First-principles data

Within HSE06 hybrid DFT, Cd3PbSe2Te2 (Fmm2, No. 42) (remark: doubtful: it includes the strain energy of another functional's geometry) is found to have a formation energy of -0.56 eV per atom.
infinite-layer LaNiO2 was studied in OFR2, where its computed bandgap equals 0.00 eV.
BaLa4Y4 (I4/mmm) was studied in PET-OMat-S (machine-learned potential), where its V/N equals 36.9 Å^3/atom.
Within r2SCAN meta-GGA, CoIr3 (I4/mmm, No. 139) is found to have a near-Fermi-level density of states (DOS, window half-width ≈ 0.2 eV) of 0.747 states/eV per atom, an average electron speed at the Fermi level of 4.827 10⁵ m/s, a spin polarisation in the vicinity of the Fermi level of -16.35 % and a max. atomic spin moment ms of 2.064 μB.